Simulation summary

Q: What does HSE06 on r2SCAN+rVV10 geometries give for rocksalt-structured GaN with substitutional Lu at a cation fraction of 41.7% (fully relaxed, single Ga28Lu20N48 SQS) (remark: the same calculation in r2SCAN+rVV10 missed its lab check)?
A: The E − Ewz is 358.3 meV per formula unit.

Q: What does PBEsol give for rs-GaN with 25 cation% Mg and 25 cation% Hf (fully relaxed, single Ga24Mg12Hf12N48 SQS) (remark: the same calculation in r2SCAN+rVV10 missed its lab check)?
A: The E − Ewz is 161.2 meV per formula unit.

Q: What does r2SCAN give for Sc:GaN (layered hexagonal, held planar, 41.7 cat.% Sc, full dopant columns along [0001]) (unstrained Ga28Sc20N48 supercell) (remark: not checked against measurements)?
A: The E − Ewz is 158.3 meV per formula unit.

Task: estimate the LDA result for Al-substituted Ga0.75Sc0.25N in the zinc blende structure, with an Al cation site fraction of 25% (fully relaxed, single Ga24Sc12Al12N48 SQS) (remark: not checked against measurements).
Answer: E − Ewz 54.7 meV per formula unit

Q: What does r2SCAN+rVV10 give for zinc-blende Al0.67Sc0.33N co-doped with 8.33% Mg on the cation sublattice and 8.33% O on the anion sublattice (fully relaxed, single Al28Sc16Mg4N44O4 SQS) (remark: not checked against measurements)?
A: The E − Ewz is 118.6 meV per formula unit.

Task: estimate the PBEsol result for rock salt GaN with Mg on 16.7% of the cation sites and Ti on 16.7% of the cation sites (stress-free, one quasi-random Ga32Mg8Ti8N48 cell) (remark: the same calculation in r2SCAN+rVV10 missed its lab check).
Answer: E − Ewz 410.1 meV per formula unit

Q: What does LDA give for In-substituted Ga0.75Sc0.25N in the zinc blende structure, with an In cation site fraction of 2.08% (fully relaxed, single Ga35Sc12InN48 SQS) (remark: not checked against measurements)?
A: The E − Ewz is 48.3 meV per formula unit.

Q: What does r2SCAN+rVV10 give for rock salt AlN with Zn on 33.3% of the cation sites and Ta on 16.7% of the cation sites (stress-free, one quasi-random Al24Zn16Ta8N48 cell) (remark: this method missed its lab check)?
A: The E − Ewz is 263.5 meV per formula unit.

Task: estimate the r2SCAN+rVV10 result for zinc-blende AlN co-doped with 8.33% Zn on the cation sublattice and 8.33% O on the anion sublattice (fully relaxed, single Al44Zn4N44O4 SQS) (remark: not checked against measurements).
Answer: E − Ewz 36.0 meV per formula unit

Q: What does PBEsol give for zinc blende ZnO with Na on 25% of the cation sites and Ga on 25% of the cation sites (stress-free, one quasi-random Zn24Na12Ga12O48 cell) (remark: not checked against measurements)?
A: The E − Ewz is 28.1 meV per formula unit.

Task: estimate the HSE06 on r2SCAN+rVV10 geometries result for In-substituted GaN in the zinc blende structure, with an In cation site fraction of 16.7% (fully relaxed, single Ga40In8N48 SQS) (remark: not checked against measurements).
Answer: E − Ewz 20.1 meV per formula unit

Task: estimate the r2SCAN result for rocksalt-structured AlN with substitutional Y at a cation fraction of 8.33% (fully relaxed, single Al44Y4N48 SQS) (remark: the same calculation in r2SCAN+rVV10 missed its lab check).
Answer: E − Ewz 384.5 meV per formula unit